Task: estimate the r2SCAN on HSE06 geometries result for a complex of a substitutional Mg impurity at the Hf site and a substitutional Zr impurity at the Hf site (Mg_{Hf}–Zr_{Hf}) in m-HfO2 (charge state -1, total spin 1/2, approximate point group C1) (remark: this charge is never the stable one).
Answer: net spin on all the Hf atoms -0.03 electrons, net spin on all the Mg atoms 0.00 electrons, net spin on all the O atoms 1.04 electrons and net spin on all the Zr atoms 0.00 electrons